r²SCAN gives NbAl3 (I4/mmm) (D022 structure, under a constant hydrostatic tension of 2 GPa, in tension along [001], other stresses relaxed, stress and strain counted from the hydrostatic state) a transverse strain (along [100], at 1% tensile strain) of -0.1 %, a transverse strain (along [100], at 2.5% tensile strain) of -0.3 %, a transverse strain (along [100], at 5% tensile strain) of -0.5 %, a transverse strain (along [100], at 7.5% tensile strain) of -0.7 %, a transverse strain (along [100], at 10% tensile strain) of -0.8 % and a transverse strain (along [100], at 12.5% tensile strain) of -0.9 %.

r²SCAN predicts that Ge3N4 (germanium nitride) (P6_3/m, no. 176) (β-Si3N4 structure, uniaxial tensile stress along [10-10]) has a transverse strain (perpendicular to the load and to [0001], at 1% tensile strain) of -0.5 %, a transverse strain (perpendicular to the load and to [0001], at 2.5% tensile strain) of -1.1 %, a transverse strain (perpendicular to the load and to [0001], at 5% tensile strain) of -2.4 %, a transverse strain (perpendicular to the load and to [0001], at 7.5% tensile strain) of -3.5 %, a transverse strain (perpendicular to the load and to [0001], at 10% tensile strain) of -4.6 % and a transverse strain (perpendicular to the load and to [0001], at 12.5% tensile strain) of -5.7 %.

PBEsol gives Co (cobalt) (P6_3/mmc, no. 194) (tensile axis ∥ [2-1-13], all other σ_ij = 0) a transverse strain (perpendicular to the load and to [01-10], at 1% tensile strain) of -0.3 %, a transverse strain (perpendicular to the load and to [01-10], at 2.5% tensile strain) of -0.8 %, a transverse strain (perpendicular to the load and to [01-10], at 5% tensile strain) of -1.7 % and a transverse strain (perpendicular to the load and to [01-10], at 7.5% tensile strain) of -3.0 %.

r²SCAN gives TiB2 (titanium diboride) (P6/mmm, no. 191) (AlB2-type, uniaxial tension along [10-10], other stress components relaxed) a transverse strain (along [-12-10], at 15% tensile strain) of -0.9 %, a transverse strain (along [-12-10], at 16.2% tensile strain) of -1.0 % and a transverse strain (along [-12-10], at 17.5% tensile strain) of -1.0 %.